1. OH-covered wurtzite CoO(0001) (5.7 bridging OH/nm²) as a model for the native oxide on Co, tetrakis(dimethylamido)hafnium adsorbed on a full inhibitor layer of acetylacetone (enol) (bound by Hacac + OH* → C5H7O2* + H2O; 2.8 per nm²), less one molecule per cell,, supercell area of 1.40 nm²: r2SCAN+rVV10 (remark: it binds more strongly between the inhibitors) nearest-neighbour distance from the molecule's C to surface H 2.46 Å, precursor Hf height relative to the top of the undisturbed layer (highest heavy atom) 2.3 Å
2. TiN(111), with a full layer of O in the places of the next N, and H on one O in three, dimethylbis(methylcyclopentadienyl)hafnium adsorbed, 1.62 nm² cell: r2SCAN+rVV10 nearest-neighbour distance from the molecule's C to surface H 2.14 Å, Bader charge of the adsorbate 0.09 e
3. θ-TaN(0001), with a full layer of NH in the places of the next N, aniline adsorbed, 0.89 nm² cell: r2SCAN+rVV10 (remark: a structure isn't fully relaxed) nearest-neighbour distance from the molecule's C to surface H 2.62 Å, Bader charge of the adsorbate 0.01 e